Compound  Symmetry  System  Functional  Remark  Result
tetragonal Sc3MgRu2  P4/mmm, No. 123  r2SCAN structure  r²SCAN + Boltzmann transport with a constant relaxation time  this method missed its lab check on Hall coefficients for a constant mean free path  ordinary weak-field Hall coefficient at 295 K (negative if electron-like) (field along a) 2.43 ×10⁻¹⁰ m³/C; ordinary weak-field Hall coefficient at 295 K (negative if electron-like) (field along c) 0.127 ×10⁻¹⁰ m³/C; ordinary weak-field Hall coefficient at 295 K (negative if electron-like) (averaged over directions) 1.66 ×10⁻¹⁰ m³/C
hexagonal YRhIn  P-62m, No. 189  r2SCAN structure  r²SCAN + SOC + Boltzmann transport with a constant relaxation time  the same calculation in r2SCAN missed its lab check on Hall coefficients for a constant mean free path; so anisotropic that a polycrystal's value can lie far from the mean  ordinary weak-field Hall coefficient at 295 K (negative if electron-like) (field along a) -0.768 ×10⁻¹⁰ m³/C; ordinary weak-field Hall coefficient at 295 K (negative if electron-like) (field along c) -8.91 ×10⁻¹⁰ m³/C; ordinary weak-field Hall coefficient at 295 K (negative if electron-like) (averaged over directions) -3.48 ×10⁻¹⁰ m³/C
CaPt2  P63/mmc  r2SCAN structure  PBEsol + Boltzmann transport with a constant relaxation time  the same calculation in r2SCAN missed its lab check on Hall coefficients for a constant mean free path; a component's sign depends on the scattering that is assumed  ordinary weak-field Hall coefficient at 295 K (negative if electron-like) (field along a) -6.87 ×10⁻¹⁰ m³/C; ordinary weak-field Hall coefficient at 295 K (negative if electron-like) (field along c) 2.83 ×10⁻¹⁰ m³/C; ordinary weak-field Hall coefficient at 295 K (negative if electron-like) (averaged over directions) -3.63 ×10⁻¹⁰ m³/C
tetragonal NiGa5  I4/mcm, No. 140  r2SCAN structure  r²SCAN + Boltzmann transport with a constant relaxation time  this method missed its lab check on Hall coefficients for a constant mean free path; the mean Hall coefficient's sign depends on the scattering that is assumed; so anisotropic that a polycrystal's value can lie far from the mean  ordinary weak-field Hall coefficient at 295 K (negative if electron-like) (field along a) 3.70 ×10⁻¹⁰ m³/C; ordinary weak-field Hall coefficient at 295 K (negative if electron-like) (field along c) 3.55 ×10⁻¹⁰ m³/C; ordinary weak-field Hall coefficient at 295 K (negative if electron-like) (averaged over directions) 3.65 ×10⁻¹⁰ m³/C
orthorhombic Sc5Rh2In4  Pbam, No. 55  r2SCAN structure, axes c < a < b  HSE06 + Boltzmann transport with a constant mean free path  the same calculation in r2SCAN missed its lab check; a component's sign depends on the scattering that is assumed; so anisotropic that a polycrystal's value can lie far from the mean  ordinary weak-field Hall coefficient at 295 K (negative if electron-like) (field along a) 1.65 ×10⁻¹⁰ m³/C; ordinary weak-field Hall coefficient at 295 K (negative if electron-like) (field along b) 0.545 ×10⁻¹⁰ m³/C; ordinary weak-field Hall coefficient at 295 K (negative if electron-like) (field along c) -3.43 ×10⁻¹⁰ m³/C; ordinary weak-field Hall coefficient at 295 K (negative if electron-like) (averaged over directions) -0.412 ×10⁻¹⁰ m³/C
trigonal ZrCu2P2  P-3m1, No. 164  r2SCAN structure  r²SCAN + SOC + Boltzmann transport with a constant relaxation time  the same calculation in r2SCAN missed its lab check on Hall coefficients for a constant mean free path; the mean Hall coefficient's sign depends on the scattering that is assumed  ordinary weak-field Hall coefficient at 295 K (negative if electron-like) (field along a) -5.05 ×10⁻¹⁰ m³/C; ordinary weak-field Hall coefficient at 295 K (negative if electron-like) (field along c) 21.3 ×10⁻¹⁰ m³/C; ordinary weak-field Hall coefficient at 295 K (negative if electron-like) (averaged over directions) 3.73 ×10⁻¹⁰ m³/C
PdAl2  Fm-3m  r2SCAN structure  r²SCAN + Boltzmann transport with a constant mean free path  this method missed its lab check  ordinary weak-field Hall coefficient at 295 K (negative if electron-like) 0.535 ×10⁻¹⁰ m³/C
tetragonal Ca5Au3  I4/mcm, No. 140  r2SCAN structure  r²SCAN + SOC + Boltzmann transport with a constant mean free path  the same calculation in r2SCAN missed its lab check; a component's sign depends on the scattering that is assumed  ordinary weak-field Hall coefficient at 295 K (negative if electron-like) (field along a) -8.80 ×10⁻¹⁰ m³/C; ordinary weak-field Hall coefficient at 295 K (negative if electron-like) (field along c) 3.38 ×10⁻¹⁰ m³/C; ordinary weak-field Hall coefficient at 295 K (negative if electron-like) (averaged over directions) -4.74 ×10⁻¹⁰ m³/C
hexagonal MoAl5  P6322, No. 182  r2SCAN structure  r²SCAN + SOC + Boltzmann transport with a constant mean free path  the same calculation in r2SCAN missed its lab check; a component's sign depends on the scattering that is assumed  ordinary weak-field Hall coefficient at 295 K (negative if electron-like) (field along a) -6.29 ×10⁻¹⁰ m³/C; ordinary weak-field Hall coefficient at 295 K (negative if electron-like) (field along c) 0.295 ×10⁻¹⁰ m³/C; ordinary weak-field Hall coefficient at 295 K (negative if electron-like) (averaged over directions) -4.09 ×10⁻¹⁰ m³/C
A15 Nb3Bi  -  r2SCAN structure  LAK + Boltzmann transport with a constant relaxation time  the same calculation in r2SCAN missed its lab check on Hall coefficients for a constant mean free path; the mean Hall coefficient's sign depends on the scattering that is assumed  ordinary weak-field Hall coefficient at 295 K (negative if electron-like) -5.89 ×10⁻¹⁰ m³/C
hexagonal Zr5Sb3Se  P63/mcm, No. 193  r2SCAN structure  r²SCAN + Boltzmann transport with a constant relaxation time  this method missed its lab check on Hall coefficients for a constant mean free path  ordinary weak-field Hall coefficient at 295 K (negative if electron-like) (field along a) -0.290 ×10⁻¹⁰ m³/C; ordinary weak-field Hall coefficient at 295 K (negative if electron-like) (field along c) 10.6 ×10⁻¹⁰ m³/C; ordinary weak-field Hall coefficient at 295 K (negative if electron-like) (averaged over directions) 3.34 ×10⁻¹⁰ m³/C
hexagonal aluminum diboride  P6/mmm, No. 191  r2SCAN structure  PBEsol + Boltzmann transport with a constant mean free path  the same calculation in r2SCAN missed its lab check  ordinary weak-field Hall coefficient at 295 K (negative if electron-like) (field along a) -1.85 ×10⁻¹⁰ m³/C; ordinary weak-field Hall coefficient at 295 K (negative if electron-like) (field along c) -0.039 ×10⁻¹⁰ m³/C; ordinary weak-field Hall coefficient at 295 K (negative if electron-like) (averaged over directions) -1.25 ×10⁻¹⁰ m³/C
Nb5Ni4P4  I4/m  r2SCAN structure  HSE06 + Boltzmann transport with a constant relaxation time  the same calculation in r2SCAN missed its lab check on Hall coefficients for a constant mean free path; a component's sign depends on the scattering that is assumed  ordinary weak-field Hall coefficient at 295 K (negative if electron-like) (field along a) 1.95 ×10⁻¹⁰ m³/C; ordinary weak-field Hall coefficient at 295 K (negative if electron-like) (field along c) -1.72 ×10⁻¹⁰ m³/C; ordinary weak-field Hall coefficient at 295 K (negative if electron-like) (averaged over directions) 0.725 ×10⁻¹⁰ m³/C
hexagonal Ti5Ge3  P63/mcm, No. 193  r2SCAN structure  HSE06 + Boltzmann transport with a constant relaxation time  the same calculation in r2SCAN missed its lab check on Hall coefficients for a constant mean free path; a component's sign depends on the scattering that is assumed  ordinary weak-field Hall coefficient at 295 K (negative if electron-like) (field along a) 3.21 ×10⁻¹⁰ m³/C; ordinary weak-field Hall coefficient at 295 K (negative if electron-like) (field along c) 12.6 ×10⁻¹⁰ m³/C; ordinary weak-field Hall coefficient at 295 K (negative if electron-like) (averaged over directions) 6.35 ×10⁻¹⁰ m³/C
NiSi  Pmmn  r2SCAN structure, axes a < b < c  HSE06 + Boltzmann transport with a constant relaxation time  the same calculation in r2SCAN missed its lab check on Hall coefficients for a constant mean free path; the mean Hall coefficient's sign depends on the scattering that is assumed  ordinary weak-field Hall coefficient at 295 K (negative if electron-like) (field along a) 2.15 ×10⁻¹⁰ m³/C; ordinary weak-field Hall coefficient at 295 K (negative if electron-like) (field along b) -0.933 ×10⁻¹⁰ m³/C; ordinary weak-field Hall coefficient at 295 K (negative if electron-like) (field along c) 1.63 ×10⁻¹⁰ m³/C; ordinary weak-field Hall coefficient at 295 K (negative if electron-like) (averaged over directions) 0.949 ×10⁻¹⁰ m³/C
tetragonal SrPt2As2  P4/nmm, No. 129  r2SCAN structure  HSE06 + Boltzmann transport with a constant mean free path  the same calculation in r2SCAN missed its lab check; so anisotropic that a polycrystal's value can lie far from the mean  ordinary weak-field Hall coefficient at 295 K (negative if electron-like) (field along a) 3.93 ×10⁻¹⁰ m³/C; ordinary weak-field Hall coefficient at 295 K (negative if electron-like) (field along c) -1.64 ×10⁻¹⁰ m³/C; ordinary weak-field Hall coefficient at 295 K (negative if electron-like) (averaged over directions) 2.08 ×10⁻¹⁰ m³/C
B2 IrAl  Pm-3m, No. 221  r2SCAN structure  PBEsol + Boltzmann transport with a constant mean free path  the same calculation in r2SCAN missed its lab check; the mean Hall coefficient's sign depends on the scattering that is assumed  ordinary weak-field Hall coefficient at 295 K (negative if electron-like) -3.25 ×10⁻¹⁰ m³/C
dhcp lanthanum  -  r2SCAN structure  PBEsol + Boltzmann transport with a constant relaxation time  the same calculation in r2SCAN missed its lab check on Hall coefficients for a constant mean free path; the structure isn't fully relaxed; the lattice has imaginary phonons at 295 K in one or more functionals  ordinary weak-field Hall coefficient at 295 K (negative if electron-like) (field along a) -1.62 ×10⁻¹⁰ m³/C; ordinary weak-field Hall coefficient at 295 K (negative if electron-like) (field along c) -3.31 ×10⁻¹⁰ m³/C; ordinary weak-field Hall coefficient at 295 K (negative if electron-like) (averaged over directions) -2.18 ×10⁻¹⁰ m³/C
orthorhombic Zr2Al3  Fdd2, No. 43  r2SCAN structure, axes c < a < b  HSE06 + Boltzmann transport with a constant mean free path  the same calculation in r2SCAN missed its lab check; so anisotropic that a polycrystal's value can lie far from the mean  ordinary weak-field Hall coefficient at 295 K (negative if electron-like) (field along a) 4.59 ×10⁻¹⁰ m³/C; ordinary weak-field Hall coefficient at 295 K (negative if electron-like) (field along b) 2.56 ×10⁻¹⁰ m³/C; ordinary weak-field Hall coefficient at 295 K (negative if electron-like) (field along c) 6.50 ×10⁻¹⁰ m³/C; ordinary weak-field Hall coefficient at 295 K (negative if electron-like) (averaged over directions) 4.55 ×10⁻¹⁰ m³/C
hexagonal ScAgGe  P-62m, No. 189  r2SCAN structure  PBEsol + Boltzmann transport with a constant relaxation time  the same calculation in r2SCAN missed its lab check on Hall coefficients for a constant mean free path; the mean Hall coefficient's sign depends on the scattering that is assumed; so anisotropic that a polycrystal's value can lie far from the mean  ordinary weak-field Hall coefficient at 295 K (negative if electron-like) (field along a) -11.0 ×10⁻¹⁰ m³/C; ordinary weak-field Hall coefficient at 295 K (negative if electron-like) (field along c) 68.2 ×10⁻¹⁰ m³/C; ordinary weak-field Hall coefficient at 295 K (negative if electron-like) (averaged over directions) 15.4 ×10⁻¹⁰ m³/C
La3Tl5  Cmcm  r2SCAN structure, axes b < a < c  LAK + Boltzmann transport with a constant relaxation time  the same calculation in r2SCAN missed its lab check on Hall coefficients for a constant mean free path  ordinary weak-field Hall coefficient at 295 K (negative if electron-like) (field along a) -3.37 ×10⁻¹⁰ m³/C; ordinary weak-field Hall coefficient at 295 K (negative if electron-like) (field along b) -5.35 ×10⁻¹⁰ m³/C; ordinary weak-field Hall coefficient at 295 K (negative if electron-like) (field along c) -8.80 ×10⁻¹⁰ m³/C; ordinary weak-field Hall coefficient at 295 K (negative if electron-like) (averaged over directions) -5.84 ×10⁻¹⁰ m³/C
ScNiP  Pnma  r2SCAN structure, axes b < a < c  HSE06 + Boltzmann transport with a constant mean free path  the same calculation in r2SCAN missed its lab check; its Fermi surface is small, so slight doping could change this greatly; this method found a gap on its coarse mesh, which may be false; the mean Hall coefficient's sign depends on the scattering that is assumed; so anisotropic that a polycrystal's value can lie far from the mean  ordinary weak-field Hall coefficient at 295 K (negative if electron-like) (field along a) -824 ×10⁻¹⁰ m³/C; ordinary weak-field Hall coefficient at 295 K (negative if electron-like) (field along b) 98.8 ×10⁻¹⁰ m³/C; ordinary weak-field Hall coefficient at 295 K (negative if electron-like) (field along c) 699 ×10⁻¹⁰ m³/C; ordinary weak-field Hall coefficient at 295 K (negative if electron-like) (averaged over directions) -8.61 ×10⁻¹⁰ m³/C
tetragonal BaMg2Sn2  P4/nmm, No. 129  r2SCAN structure  r²SCAN + SOC + Boltzmann transport with a constant relaxation time  the same calculation in r2SCAN missed its lab check on Hall coefficients for a constant mean free path; a component's sign depends on the scattering that is assumed; may not be converged; so anisotropic that a polycrystal's value can lie far from the mean  ordinary weak-field Hall coefficient at 295 K (negative if electron-like) (field along a) 20.9 ×10⁻¹⁰ m³/C; ordinary weak-field Hall coefficient at 295 K (negative if electron-like) (field along c) -0.309 ×10⁻¹⁰ m³/C; ordinary weak-field Hall coefficient at 295 K (negative if electron-like) (averaged over directions) 13.8 ×10⁻¹⁰ m³/C
orthorhombic NbNiGe  Pnma, No. 62  r2SCAN structure, axes b < a < c  r²SCAN + Boltzmann transport with a constant mean free path  this method missed its lab check; the bands' parts of the mean Hall coefficient nearly cancel, so unequal scattering could change even its sign; so anisotropic that a polycrystal's value can lie far from the mean  ordinary weak-field Hall coefficient at 295 K (negative if electron-like) (field along a) -0.378 ×10⁻¹⁰ m³/C; ordinary weak-field Hall coefficient at 295 K (negative if electron-like) (field along b) 1.35 ×10⁻¹⁰ m³/C; ordinary weak-field Hall coefficient at 295 K (negative if electron-like) (field along c) -2.12 ×10⁻¹⁰ m³/C; ordinary weak-field Hall coefficient at 295 K (negative if electron-like) (averaged over directions) -0.385 ×10⁻¹⁰ m³/C